tetragonal triuranium silicide (101) (space group I4/mcm, no. 140), film thickness 4.8 Å; MS-B86bl (remark: doubtful: it includes the strain energy of another functional's geometry); E_surf: 1.76 J m⁻²
rhombohedral Pt₄Ag (101̄1) (space group R3̄m, no. 166), film thickness 9.5 Å; r²SCAN; E_surf: 1.78 J m⁻²
tetragonal Cs₂TcBr₄I₂ (101) (space group I4/mmm, no. 139), film thickness 12.4 Å; PET-OMat-S (machine-learned potential); E_surf: 0.03 J m⁻²
hexagonal Al₅Si (101̄0) (space group P6̄2m, no. 189), film thickness 12.7 Å; HSE (remark: doubtful: it includes the strain energy of another functional's geometry); E_surf: 1.01 J m⁻²